Relaxed structures from a DFT study of Al(CH3)3 adsorbed on Al/Ni-terminated NiAl(110) precovered with 1.2 dmap per nm²

They can include metastable forms and reference structures, such as a clean host or a free molecule. Learned potentials proposed many of the starting structures, and made any amorphous part.

A slab (Al56C10H24N2Ni56O2), relaxed in rev-vdW-DF2 with the first 56 atoms held:
150
Lattice="14.112 0 0 -4.704 11.6418 0 0 0 27.5" pbc="T T F"
Ni 0 0 6
Ni 7.056 0 6
Al 4.704 0.832 6
Al 11.76 0.832 6
Ni 2.352 1.663 6
Ni 9.408 1.663 6
Al 0 2.495 6
Al 7.056 2.495 6
Ni 4.704 3.326 6
Ni 11.76 3.326 6
Al 2.352 4.158 6
Al 9.408 4.158 6
Ni 0 4.989 6
Ni 7.056 4.989 6
Al -2.352 5.821 6
Al 4.704 5.821 6
Ni 2.352 6.652 6
Ni 9.408 6.652 6
Al 0 7.484 6
Al 7.056 7.484 6
Ni -2.352 8.316 6
Ni 4.704 8.316 6
Al 2.352 9.147 6
Al 9.408 9.147 6
Ni 0 9.979 6
Ni 7.056 9.979 6
Al -2.352 10.81 6
Al 4.704 10.81 6
Ni 3.528 0 8.037
Ni 10.584 0 8.037
Al 1.176 0.832 8.037
Al 8.232 0.832 8.037
Ni 5.88 1.663 8.037
Ni 12.936 1.663 8.037
Al 3.528 2.495 8.037
Al 10.584 2.495 8.037
Ni 1.176 3.326 8.037
Ni 8.232 3.326 8.037
Al -1.176 4.158 8.037
Al 5.88 4.158 8.037
Ni 3.528 4.989 8.037
Ni 10.584 4.989 8.037
Al 1.176 5.821 8.037
Al 8.232 5.821 8.037
Ni -1.176 6.652 8.037
Ni 5.88 6.652 8.037
Al 3.528 7.484 8.037
Al 10.584 7.484 8.037
Ni 1.176 8.316 8.037
Ni 8.232 8.316 8.037
Al -1.176 9.147 8.037
Al 5.88 9.147 8.037
Ni -3.528 9.979 8.037
Ni 3.528 9.979 8.037
Al 1.176 10.81 8.037
Al 8.232 10.81 8.037
Ni 7.07 0.014 10.026
Ni 2.338 1.649 10.026
Ni 9.417 1.675 10.035
Ni 11.746 3.316 10.029
Ni 9.408 6.652 10.026
Ni 7.07 9.989 10.029
Ni 9.399 11.629 10.035
Al 4.704 0.831 10.053
Al 11.76 0.832 10.066
Al -0.016 2.477 10.056
Al 7.061 2.5 10.062
Ni 4.729 3.35 10.083
Al 2.35 4.127 10.053
Al 9.402 4.165 10.058
Ni -0.016 4.991 10.077
Ni 7.033 4.99 10.087
Al 4.702 5.83 10.082
Al 11.739 5.809 10.056
Al 0.002 7.474 10.082
Al 7.077 7.496 10.056
Ni -2.329 8.315 10.087
Ni 4.721 8.314 10.077
Al 9.415 9.14 10.058
Al 2.354 9.178 10.053
Ni -0.024 9.955 10.083
Al -2.357 10.804 10.062
Al 4.72 10.827 10.056
Ni 2.352 6.652 10.159
Ni 10.592 0.03 12.001
Ni 12.928 1.632 12.001
Ni 5.887 1.67 11.976
Ni 1.13 3.263 11.988
Ni 8.241 3.328 11.979
Ni 3.507 4.882 11.975
Ni 10.568 4.961 12.002
Ni -1.292 6.63 11.973
Ni 5.997 6.675 11.973
Ni 8.249 8.344 12.002
Ni 1.198 8.422 11.976
Ni -3.536 9.976 11.979
Ni 3.575 10.042 11.988
Ni -1.183 11.634 11.976
Al 3.503 2.453 12.132
Al -1.22 4.098 12.149
Al 1.181 5.678 12.143
Al 3.523 7.626 12.143
Al 5.925 9.207 12.148
Al 1.202 10.851 12.132
Al 1.176 0.805 12.189
Al 8.233 0.857 12.189
Al 10.58 2.493 12.199
Al 8.269 5.831 12.165
Al 10.547 7.473 12.165
Al 8.236 10.811 12.199
Al 5.915 4.112 12.393
Al -1.21 9.192 12.393
O 4.192 6.472 13.398
O 0.515 6.833 13.398
N 5.781 4.29 14.673
H 6.47 6.272 14.739
H -1.76 7.031 14.741
N -1.075 9.014 14.674
H 7.225 2.749 14.835
H 3.728 3.738 14.781
H 7.897 4.395 14.847
C 4.335 6.403 14.819
C 0.375 6.904 14.819
H -3.19 8.905 14.849
H 0.977 9.57 14.782
H -2.521 10.552 14.837
H 4.887 2.396 14.897
H -0.185 10.91 14.897
H -0.509 4.94 15.129
H 5.224 8.365 15.125
C 4.697 3.435 15.202
C 7.065 3.771 15.204
H 1.266 4.951 15.151
C 5.635 5.686 15.165
H 3.47 5.833 15.209
H 1.24 7.476 15.207
C -0.926 7.618 15.166
H 3.449 8.357 15.152
C -2.36 9.53 15.205
C 0.008 9.872 15.202
C 0.371 5.516 15.453
C 4.343 7.791 15.451
H 4.664 3.497 16.306
H 7.044 3.777 16.31
H 5.744 5.679 16.269
H -1.033 7.626 16.27
H -2.338 9.523 16.311
H 0.04 9.81 16.307
H 4.359 7.713 16.55
H 0.357 5.595 16.551

A slab (Al56C10H24N2Ni56O2), relaxed in rev-vdW-DF2 with the first 56 atoms held:
150
Lattice="14.112 0 0 -4.704 11.6418 0 0 0 27.5" pbc="T T F"
Ni 0 0 6
Ni 7.056 0 6
Al 4.704 0.832 6
Al 11.76 0.832 6
Ni 2.352 1.663 6
Ni 9.408 1.663 6
Al 0 2.495 6
Al 7.056 2.495 6
Ni 4.704 3.326 6
Ni 11.76 3.326 6
Al 2.352 4.158 6
Al 9.408 4.158 6
Ni 0 4.989 6
Ni 7.056 4.989 6
Al -2.352 5.821 6
Al 4.704 5.821 6
Ni 2.352 6.652 6
Ni 9.408 6.652 6
Al 0 7.484 6
Al 7.056 7.484 6
Ni -2.352 8.316 6
Ni 4.704 8.316 6
Al 2.352 9.147 6
Al 9.408 9.147 6
Ni 0 9.979 6
Ni 7.056 9.979 6
Al -2.352 10.81 6
Al 4.704 10.81 6
Ni 3.528 0 8.037
Ni 10.584 0 8.037
Al 1.176 0.832 8.037
Al 8.232 0.832 8.037
Ni 5.88 1.663 8.037
Ni 12.936 1.663 8.037
Al 3.528 2.495 8.037
Al 10.584 2.495 8.037
Ni 1.176 3.326 8.037
Ni 8.232 3.326 8.037
Al -1.176 4.158 8.037
Al 5.88 4.158 8.037
Ni 3.528 4.989 8.037
Ni 10.584 4.989 8.037
Al 1.176 5.821 8.037
Al 8.232 5.821 8.037
Ni -1.176 6.652 8.037
Ni 5.88 6.652 8.037
Al 3.528 7.484 8.037
Al 10.584 7.484 8.037
Ni 1.176 8.316 8.037
Ni 8.232 8.316 8.037
Al -1.176 9.147 8.037
Al 5.88 9.147 8.037
Ni -3.528 9.979 8.037
Ni 3.528 9.979 8.037
Al 1.176 10.81 8.037
Al 8.232 10.81 8.037
Ni 7.059 0.014 10.022
Ni 2.346 1.663 10.03
Ni 9.402 1.667 10.05
Ni 11.755 3.317 10.015
Al -2.35 5.823 10.041
Al 4.702 5.829 10.034
Ni 9.406 6.643 10.031
Ni 4.705 8.335 10.018
Ni 7.058 9.975 10.041
Ni 9.399 11.63 10.041
Al 4.709 0.838 10.056
Al 11.754 0.825 10.068
Al -0.007 2.483 10.058
Al 7.057 2.503 10.074
Ni 4.728 3.346 10.055
Al 2.365 4.143 10.055
Al 9.39 4.155 10.079
Ni 0.013 5.004 10.104
Ni 7.039 4.977 10.149
Ni 2.328 6.656 10.083
Al -0.002 7.485 10.086
Al 7.055 7.487 10.06
Ni -2.331 8.322 10.099
Al 9.409 9.137 10.059
Al 2.362 9.167 10.055
Ni -0.016 9.963 10.088
Al -2.355 10.812 10.064
Al 4.707 10.82 10.071
Ni 5.84 6.65 11.935
Ni 3.526 0.014 11.976
Ni 12.943 1.626 11.994
Ni 5.881 1.715 11.991
Ni 8.255 3.223 12.012
Ni 1.166 3.293 11.981
Ni 3.592 5.003 11.972
Ni 10.62 4.986 11.951
Ni -1.283 6.646 11.992
Ni 8.219 8.333 11.997
Ni 1.223 8.427 11.971
Ni -3.539 9.981 11.976
Ni 3.551 9.987 12.001
Ni 5.882 11.627 12.004
Al 3.519 2.498 12.119
Al -1.196 4.095 12.141
Al 1.196 10.867 12.133
Al 1.183 0.818 12.185
Al 8.226 0.802 12.204
Al 10.612 2.468 12.156
Al 1.28 5.711 12.18
Al 8.248 5.885 12.175
Al 3.565 7.505 12.15
Al 10.543 7.477 12.17
Al 5.882 9.136 12.196
Al 8.227 10.803 12.194
Al -1.205 9.207 12.388
Al 5.84 4.159 12.668
O 0.422 6.816 13.368
O 7.591 4.719 13.519
N -1.079 9.038 14.676
C 0.357 6.921 14.794
H -1.774 7.061 14.782
H -3.195 8.928 14.838
H 0.973 9.594 14.801
H -2.528 10.574 14.832
H 4.863 1.99 14.948
H 3.51 3.152 14.877
N 5.434 4.023 14.913
H 9.953 4.955 14.859
H 3.904 5.466 14.946
H -0.19 10.936 14.882
H 9.423 3.262 14.988
C 7.804 4.703 14.952
H 5.531 6.15 15.002
H 1.279 4.99 15.146
H 1.245 7.497 15.12
H 7.039 2.717 15.206
H -0.498 4.955 15.165
C -0.925 7.646 15.179
C -2.367 9.552 15.2
C -0.001 9.902 15.204
C 4.498 2.958 15.319
C 9.214 4.288 15.327
H 7.618 5.733 15.308
C 4.907 5.326 15.372
C 6.761 3.744 15.499
C 0.384 5.548 15.457
H -1.001 7.665 16.285
H -2.352 9.545 16.307
H 0.019 9.856 16.31
H 4.402 2.93 16.421
H 9.335 4.336 16.421
H 4.859 5.354 16.477
H 6.72 3.8 16.604
H 0.396 5.649 16.553

A slab (Al56C10H24N2Ni56O2), relaxed in rev-vdW-DF2 with the first 56 atoms held:
150
Lattice="14.112 0 0 -4.704 11.6418 0 0 0 27.5" pbc="T T F"
Ni 0 0 6
Ni 7.056 0 6
Al 4.704 0.832 6
Al 11.76 0.832 6
Ni 2.352 1.663 6
Ni 9.408 1.663 6
Al 0 2.495 6
Al 7.056 2.495 6
Ni 4.704 3.326 6
Ni 11.76 3.326 6
Al 2.352 4.158 6
Al 9.408 4.158 6
Ni 0 4.989 6
Ni 7.056 4.989 6
Al -2.352 5.821 6
Al 4.704 5.821 6
Ni 2.352 6.652 6
Ni 9.408 6.652 6
Al 0 7.484 6
Al 7.056 7.484 6
Ni -2.352 8.316 6
Ni 4.704 8.316 6
Al 2.352 9.147 6
Al 9.408 9.147 6
Ni 0 9.979 6
Ni 7.056 9.979 6
Al -2.352 10.81 6
Al 4.704 10.81 6
Ni 3.528 0 8.037
Ni 10.584 0 8.037
Al 1.176 0.832 8.037
Al 8.232 0.832 8.037
Ni 5.88 1.663 8.037
Ni 12.936 1.663 8.037
Al 3.528 2.495 8.037
Al 10.584 2.495 8.037
Ni 1.176 3.326 8.037
Ni 8.232 3.326 8.037
Al -1.176 4.158 8.037
Al 5.88 4.158 8.037
Ni 3.528 4.989 8.037
Ni 10.584 4.989 8.037
Al 1.176 5.821 8.037
Al 8.232 5.821 8.037
Ni -1.176 6.652 8.037
Ni 5.88 6.652 8.037
Al 3.528 7.484 8.037
Al 10.584 7.484 8.037
Ni 1.176 8.316 8.037
Ni 8.232 8.316 8.037
Al -1.176 9.147 8.037
Al 5.88 9.147 8.037
Ni -3.528 9.979 8.037
Ni 3.528 9.979 8.037
Al 1.176 10.81 8.037
Al 8.232 10.81 8.037
Ni 0.007 0.016 10.036
Ni 7.046 0.003 10.032
Al 11.761 0.837 10.05
Ni 2.356 1.68 10.037
Ni 9.4 1.657 10.029
Ni 4.692 3.326 10.033
Ni 7.026 4.991 10.042
Ni 2.365 6.668 10.042
Al 9.417 9.184 10.04
Ni -0.001 9.994 10.021
Al 4.701 0.842 10.069
Al -0.001 2.505 10.06
Al 7.044 2.494 10.069
Ni 11.773 3.357 10.082
Al 9.386 4.147 10.05
Al 2.344 4.17 10.05
Ni -0.03 4.993 10.077
Al -2.355 5.833 10.085
Al 4.692 5.82 10.079
Ni 9.426 6.666 10.081
Al 0.009 7.494 10.054
Al 7.031 7.481 10.086
Ni -2.355 8.311 10.098
Al 2.342 9.148 10.05
Ni 7.043 9.959 10.089
Al -2.343 10.83 10.059
Al 4.693 10.824 10.055
Ni 4.684 8.309 10.152
Ni 8.301 8.373 11.935
Ni 3.525 0.047 12
Ni 10.582 0.048 11.985
Ni 5.866 1.665 12.003
Ni 12.938 1.676 11.973
Ni 1.179 3.338 11.975
Ni 8.188 3.305 12.002
Ni 10.534 4.899 11.964
Ni 3.498 4.992 11.991
Ni 5.824 6.559 12.028
Ni -1.07 6.676 11.993
Ni 1.175 8.359 11.984
Ni -3.501 10.037 11.988
Ni 3.476 9.987 11.954
Al 10.553 2.483 12.124
Al 1.19 5.836 12.117
Al 8.21 5.781 12.094
Al -1.145 9.22 12.144
Al 8.22 0.827 12.194
Al 1.172 0.864 12.184
Al 3.522 2.518 12.197
Al 5.849 4.135 12.199
Al 10.528 7.603 12.183
Al 5.811 9.292 12.187
Al 1.16 10.833 12.188
Al 8.25 10.857 12.178
Al -1.159 4.112 12.389
Al 3.457 7.488 12.438
O 11.356 6.492 13.383
O 6.162 8.096 13.491
N -1.33 4.234 14.672
N 3.576 7.533 14.741
H 10.702 3.788 14.774
H 0.789 4.202 14.81
H -0.549 6.177 14.771
C 11.445 6.412 14.809
H 3.832 9.647 14.788
H 11.791 2.384 14.87
H 0.01 2.607 14.852
H 2.853 5.55 14.88
H 5.115 6.118 14.87
H 1.594 6.823 14.855
C 6.055 8.04 14.908
H 2.162 9.082 14.923
H -1.688 8.327 15.134
H 10.648 8.404 15.139
C 11.654 3.427 15.187
C -0.076 3.645 15.198
C -1.415 5.628 15.181
H 10.536 5.891 15.165
H 7.56 6.5 15.172
C 2.588 6.555 15.242
H 8.187 8.17 15.187
C 3.194 8.873 15.236
C 4.9 7.123 15.276
H 5.869 9.066 15.281
C -2.602 7.796 15.446
C 7.356 7.528 15.513
H 11.625 3.475 16.292
H -0.079 3.676 16.304
H -1.327 5.606 16.286
H 2.567 6.564 16.348
H 3.267 8.909 16.34
H 4.829 7.049 16.38
H -2.605 7.714 16.544
H 7.31 7.535 16.613

A slab (Al56C10H24N2Ni56O2), relaxed in rev-vdW-DF2 with the first 56 atoms held:
150
Lattice="14.112 0 0 -4.704 11.6418 0 0 0 27.5" pbc="T T F"
Ni 0 0 6
Ni 7.056 0 6
Al 4.704 0.832 6
Al 11.76 0.832 6
Ni 2.352 1.663 6
Ni 9.408 1.663 6
Al 0 2.495 6
Al 7.056 2.495 6
Ni 4.704 3.326 6
Ni 11.76 3.326 6
Al 2.352 4.158 6
Al 9.408 4.158 6
Ni 0 4.989 6
Ni 7.056 4.989 6
Al -2.352 5.821 6
Al 4.704 5.821 6
Ni 2.352 6.652 6
Ni 9.408 6.652 6
Al 0 7.484 6
Al 7.056 7.484 6
Ni -2.352 8.316 6
Ni 4.704 8.316 6
Al 2.352 9.147 6
Al 9.408 9.147 6
Ni 0 9.979 6
Ni 7.056 9.979 6
Al -2.352 10.81 6
Al 4.704 10.81 6
Ni 3.528 0 8.037
Ni 10.584 0 8.037
Al 1.176 0.832 8.037
Al 8.232 0.832 8.037
Ni 5.88 1.663 8.037
Ni 12.936 1.663 8.037
Al 3.528 2.495 8.037
Al 10.584 2.495 8.037
Ni 1.176 3.326 8.037
Ni 8.232 3.326 8.037
Al -1.176 4.158 8.037
Al 5.88 4.158 8.037
Ni 3.528 4.989 8.037
Ni 10.584 4.989 8.037
Al 1.176 5.821 8.037
Al 8.232 5.821 8.037
Ni -1.176 6.652 8.037
Ni 5.88 6.652 8.037
Al 3.528 7.484 8.037
Al 10.584 7.484 8.037
Ni 1.176 8.316 8.037
Ni 8.232 8.316 8.037
Al -1.176 9.147 8.037
Al 5.88 9.147 8.037
Ni -3.528 9.979 8.037
Ni 3.528 9.979 8.037
Al 1.176 10.81 8.037
Al 8.232 10.81 8.037
Ni 0.009 0 10.043
Al 11.765 0.837 10.05
Ni 2.349 1.666 10.028
Al 2.352 4.158 10.048
Al 9.408 4.158 10.049
Ni 2.355 6.649 10.028
Al 7.051 7.479 10.05
Ni 4.695 8.316 10.043
Ni 0 9.979 10.016
Ni 7.064 0.013 10.095
Al 4.693 0.83 10.062
Ni 9.383 1.651 10.078
Al 0.002 2.495 10.061
Al 7.051 2.486 10.078
Ni 4.726 3.333 10.088
Ni 11.786 3.353 10.07
Ni -0.022 4.982 10.088
Ni 7.03 4.963 10.07
Al -2.347 5.829 10.078
Al 4.702 5.821 10.061
Ni 9.433 6.665 10.078
Al 0.011 7.486 10.062
Ni -2.36 8.302 10.095
Al 2.346 9.141 10.056
Al 9.399 9.166 10.063
Ni 7.056 9.979 10.056
Al -2.346 10.816 10.056
Al 4.713 10.791 10.063
Ni 3.514 0.001 12.002
Ni 12.964 1.64 11.978
Ni 5.776 1.666 11.992
Ni 1.181 3.324 11.973
Ni 8.241 3.413 11.977
Ni 10.575 4.902 11.977
Ni 3.524 4.992 11.973
Ni -1.072 6.649 11.992
Ni 5.852 6.676 11.978
Ni 1.19 8.315 12.002
Ni 8.188 8.325 11.987
Ni 3.507 9.943 11.987
Ni -3.507 10.014 11.987
Ni 5.924 11.632 11.987
Al 10.62 2.47 12.104
Al 8.196 5.845 12.104
Al -1.148 9.184 12.141
Al 1.148 10.773 12.141
Al 8.325 0.714 12.183
Al 1.183 0.843 12.194
Al 3.494 2.494 12.156
Al 1.21 5.821 12.155
Al 3.521 7.473 12.194
Al 10.491 7.601 12.183
Al 5.858 9.155 12.202
Al 8.254 10.803 12.202
Al -1.138 4.093 12.398
Al 5.843 4.223 12.398
O 7.482 1.83 13.373
O 11.335 6.486 13.374
N 5.979 4.053 14.686
N -1.271 4.265 14.686
C 7.409 1.931 14.801
H 5.276 2.076 14.784
H 10.791 3.72 14.791
H 8.03 4.597 14.79
H -0.569 6.242 14.781
C 11.411 6.387 14.801
H 11.942 2.37 14.907
H 0.168 2.721 14.85
H 3.865 3.952 14.854
H 0.843 4.366 14.852
H 4.541 5.597 14.852
H 6.878 5.947 14.905
H 8.296 2.504 15.133
H 10.524 5.814 15.135
H 8.336 0.003 15.156
C 6.126 2.658 15.183
C 11.757 3.41 15.213
C 0.012 3.745 15.215
C 4.696 4.574 15.217
C 7.064 4.908 15.212
C -1.418 5.66 15.182
H 10.484 8.315 15.156
H -1.848 8.356 15.151
H 1.852 11.604 15.154
C 7.434 0.555 15.456
C -2.725 7.763 15.455
H 6.048 2.672 16.289
H 11.724 3.471 16.317
H -0.006 3.755 16.322
H 4.715 4.563 16.323
H 7.097 4.848 16.317
H -1.339 5.646 16.288
H 7.432 0.653 16.553
H -2.722 7.666 16.552

A slab (Al57C13H33N2Ni56O2), relaxed in rev-vdW-DF2 with the first 56 atoms held:
163
Lattice="14.112 0 0 -4.704 11.6418 0 0 0 27.5" pbc="T T F"
Ni 0 0 6
Ni 7.056 0 6
Al 4.704 0.832 6
Al 11.76 0.832 6
Ni 2.352 1.663 6
Ni 9.408 1.663 6
Al 0 2.495 6
Al 7.056 2.495 6
Ni 4.704 3.326 6
Ni 11.76 3.326 6
Al 2.352 4.158 6
Al 9.408 4.158 6
Ni 0 4.989 6
Ni 7.056 4.989 6
Al -2.352 5.821 6
Al 4.704 5.821 6
Ni 2.352 6.652 6
Ni 9.408 6.652 6
Al 0 7.484 6
Al 7.056 7.484 6
Ni -2.352 8.316 6
Ni 4.704 8.316 6
Al 2.352 9.147 6
Al 9.408 9.147 6
Ni 0 9.979 6
Ni 7.056 9.979 6
Al -2.352 10.81 6
Al 4.704 10.81 6
Ni 3.528 0 8.037
Ni 10.584 0 8.037
Al 1.176 0.832 8.037
Al 8.232 0.832 8.037
Ni 5.88 1.663 8.037
Ni 12.936 1.663 8.037
Al 3.528 2.495 8.037
Al 10.584 2.495 8.037
Ni 1.176 3.326 8.037
Ni 8.232 3.326 8.037
Al -1.176 4.158 8.037
Al 5.88 4.158 8.037
Ni 3.528 4.989 8.037
Ni 10.584 4.989 8.037
Al 1.176 5.821 8.037
Al 8.232 5.821 8.037
Ni -1.176 6.652 8.037
Ni 5.88 6.652 8.037
Al 3.528 7.484 8.037
Al 10.584 7.484 8.037
Ni 1.176 8.316 8.037
Ni 8.232 8.316 8.037
Al -1.176 9.147 8.037
Al 5.88 9.147 8.037
Ni -3.528 9.979 8.037
Ni 3.528 9.979 8.037
Al 1.176 10.81 8.037
Al 8.232 10.81 8.037
Ni 7.07 0.004 10.016
Ni 14.086 0.002 10.034
Ni 2.334 1.652 10.028
Ni 9.422 1.673 10.049
Ni 11.756 3.3 10.027
Al 9.403 4.173 10.046
Al 11.743 5.808 10.043
Ni 9.41 6.658 10.023
Al 7.075 7.494 10.046
Al 9.415 9.142 10.05
Al 2.345 9.169 10.043
Ni 7.069 9.995 10.035
Al 4.701 0.83 10.051
Al 11.727 0.811 10.125
Al -0.017 2.479 10.06
Al 7.054 2.5 10.05
Ni 4.723 3.349 10.085
Al 2.349 4.129 10.057
Ni -0.015 4.99 10.078
Ni 7.032 4.985 10.084
Al 4.702 5.833 10.079
Al 0.005 7.473 10.082
Ni -2.325 8.32 10.083
Ni 4.716 8.325 10.069
Ni -0.024 9.956 10.09
Al -2.359 10.811 10.053
Al 4.746 10.85 10.11
Ni 2.356 6.652 10.166
Ni 12.916 1.63 12.041
Ni 5.867 1.675 11.972
Ni 1.133 3.266 11.995
Ni 8.237 3.336 11.961
Ni 3.515 4.885 11.979
Ni 10.576 4.994 11.986
Ni -1.296 6.627 11.962
Ni 5.996 6.664 11.966
Ni 8.245 8.344 11.993
Ni 1.192 8.42 11.984
Ni -3.517 9.98 11.963
Ni 3.529 10.013 11.959
Ni -1.191 11.632 11.974
Al 8.189 0.875 12.12
Al 3.495 2.454 12.139
Al 10.569 2.55 12.133
Al -1.216 4.103 12.149
Al 5.929 9.181 12.098
Al 1.191 10.855 12.145
Al 1.171 0.809 12.188
Al 1.181 5.678 12.15
Al 8.271 5.834 12.16
Al 10.546 7.487 12.162
Al 3.528 7.616 12.153
Al 8.265 10.794 12.152
Ni 10.575 0.068 12.421
Al 5.918 4.111 12.4
Al -1.207 9.188 12.408
O 4.183 6.458 13.412
O 0.559 6.848 13.408
Al 11.98 0.991 14.3
H 4.658 10.63 14.348
C 5.278 11.531 14.444
N 5.808 4.284 14.672
H 6.482 6.271 14.728
H -1.732 6.998 14.731
N -1.093 8.999 14.672
H 9.331 0.702 14.8
H 7.265 2.755 14.825
H 3.759 3.719 14.8
H 7.926 4.406 14.832
C 4.347 6.389 14.83
C 0.406 6.922 14.827
H -3.208 8.833 14.838
H 0.943 9.605 14.806
H -2.585 10.497 14.822
H 4.928 2.384 14.906
H -0.253 10.916 14.913
H 10.598 3.179 14.979
H 8.66 10.46 15.031
H -0.439 4.943 15.136
H 5.245 8.345 15.133
C 4.734 3.422 15.211
C 7.101 3.776 15.194
H 1.335 4.989 15.166
C 5.656 5.681 15.163
H 3.49 5.816 15.234
H 1.253 7.516 15.22
C -0.915 7.604 15.164
H 3.466 8.345 15.165
C -2.396 9.482 15.194
C -0.038 9.881 15.216
H 5.963 11.269 15.283
H 0.117 0.325 15.398
C 11.396 2.552 15.41
C 8.527 11.496 15.383
C 0.428 5.536 15.463
C 4.361 7.777 15.462
H 12.258 3.214 15.6
H 4.711 3.485 16.316
H 7.087 3.783 16.3
H 5.777 5.676 16.265
H -1.034 7.609 16.266
H -2.383 9.482 16.3
H -0.017 9.816 16.32
H 11.045 2.178 16.389
H 8.165 11.455 16.427
H 0.406 5.614 16.561
H 4.381 7.702 16.56

A slab (Al57C13H33N2Ni56O2), relaxed in rev-vdW-DF2 with the first 56 atoms held:
163
Lattice="14.112 0 0 -4.704 11.6418 0 0 0 27.5" pbc="T T F"
Ni 0 0 6
Ni 7.056 0 6
Al 4.704 0.832 6
Al 11.76 0.832 6
Ni 2.352 1.663 6
Ni 9.408 1.663 6
Al 0 2.495 6
Al 7.056 2.495 6
Ni 4.704 3.326 6
Ni 11.76 3.326 6
Al 2.352 4.158 6
Al 9.408 4.158 6
Ni 0 4.989 6
Ni 7.056 4.989 6
Al -2.352 5.821 6
Al 4.704 5.821 6
Ni 2.352 6.652 6
Ni 9.408 6.652 6
Al 0 7.484 6
Al 7.056 7.484 6
Ni -2.352 8.316 6
Ni 4.704 8.316 6
Al 2.352 9.147 6
Al 9.408 9.147 6
Ni 0 9.979 6
Ni 7.056 9.979 6
Al -2.352 10.81 6
Al 4.704 10.81 6
Ni 3.528 0 8.037
Ni 10.584 0 8.037
Al 1.176 0.832 8.037
Al 8.232 0.832 8.037
Ni 5.88 1.663 8.037
Ni 12.936 1.663 8.037
Al 3.528 2.495 8.037
Al 10.584 2.495 8.037
Ni 1.176 3.326 8.037
Ni 8.232 3.326 8.037
Al -1.176 4.158 8.037
Al 5.88 4.158 8.037
Ni 3.528 4.989 8.037
Ni 10.584 4.989 8.037
Al 1.176 5.821 8.037
Al 8.232 5.821 8.037
Ni -1.176 6.652 8.037
Ni 5.88 6.652 8.037
Al 3.528 7.484 8.037
Al 10.584 7.484 8.037
Ni 1.176 8.316 8.037
Ni 8.232 8.316 8.037
Al -1.176 9.147 8.037
Al 5.88 9.147 8.037
Ni -3.528 9.979 8.037
Ni 3.528 9.979 8.037
Al 1.176 10.81 8.037
Al 8.232 10.81 8.037
Ni -0.005 0.018 10.041
Al 4.696 0.808 10.047
Ni 2.352 1.659 10.039
Ni 4.708 3.3 10.024
Ni 11.77 3.314 10.022
Al 2.346 4.148 10.045
Al 7.061 7.489 10.034
Ni -2.346 8.311 10.024
Ni 4.693 8.342 10.009
Al 9.418 9.148 10.046
Ni 2.358 11.63 10.011
Al 11.733 0.82 10.123
Ni 9.408 1.675 10.087
Al 0.003 2.497 10.066
Al 7.056 2.502 10.071
Al 9.408 4.17 10.069
Ni 0.015 4.993 10.059
Ni 7.074 5.002 10.131
Al -2.348 5.818 10.057
Al 4.701 5.82 10.065
Ni 2.335 6.628 10.149
Ni 9.395 6.646 10.064
Al 0.002 7.471 10.066
Al 2.335 9.124 10.059
Ni 0.003 9.973 10.057
Ni 7.057 9.996 10.057
Al -2.35 10.806 10.059
Al 4.746 10.851 10.112
Ni 5.825 1.626 11.948
Ni 5.92 6.694 11.943
Ni 3.509 9.963 11.919
Ni 12.948 1.658 12.032
Ni 8.328 3.244 11.995
Ni 1.203 3.34 11.986
Ni 3.49 4.918 11.955
Ni 10.554 5.034 11.983
Ni -1.129 6.629 11.989
Ni 1.093 8.34 11.988
Ni 8.224 8.319 11.957
Ni -3.509 9.972 11.98
Ni -1.182 11.626 11.99
Al 8.191 0.803 12.124
Al -1.193 4.152 12.125
Al 10.611 7.497 12.136
Al 5.875 9.126 12.115
Al 8.294 10.789 12.116
Al 1.187 0.833 12.181
Al 3.523 2.472 12.2
Al 10.629 2.537 12.153
Al 5.825 4.168 12.161
Al 3.591 7.466 12.18
Al -1.195 9.138 12.203
Al 1.18 10.813 12.197
Ni 5.959 11.638 12.412
Al 8.247 5.91 12.649
Al 1.155 5.746 12.695
O 7.246 4.366 13.456
O 2.275 7.169 13.533
Al 12.026 0.978 14.285
H 4.516 11.114 14.42
C 5.612 11.149 14.458
H 5.98 10.138 14.693
H 6.141 2.302 14.842
H 0.006 3.447 14.839
H 8.957 8.363 14.807
C 7.329 4.109 14.886
H -1.27 5.488 14.883
N 8.421 6.322 14.918
H 7.21 8.054 14.915
H 9.084 10.69 14.897
H 1.774 3.497 14.99
N 0.835 5.392 14.952
H 10.511 6.586 14.962
C 2.23 7.424 14.959
H 3.664 9.04 14.966
H 8.28 3.574 15.053
H 9.994 4.895 15.085
H -0.484 7.058 15.093
H 1.377 8.104 15.135
H 5.213 3.775 15.225
H 10.229 2.624 15.261
H 11.806 3.436 15.267
C 0.839 3.964 15.332
H 6.398 5.979 15.33
H 4.376 7.431 15.257
C 8.194 7.734 15.284
H 10.503 0.104 15.381
C 11.308 2.469 15.434
C 6.176 3.261 15.38
H 2.875 5.439 15.415
C 9.757 5.918 15.402
C -0.439 6.001 15.387
C 8.684 11.609 15.353
H 0.145 0.623 15.538
C 7.365 5.486 15.526
C 3.503 8.072 15.461
C 1.984 6.066 15.591
H 8.251 11.346 16.337
H 0.738 3.858 16.428
H 8.246 7.86 16.382
H 11.439 2.203 16.5
H 6.299 3.056 16.455
H -0.555 5.907 16.484
H 9.804 5.987 16.506
H 3.435 8.246 16.547
H 7.509 5.412 16.622
H 1.825 6.154 16.684
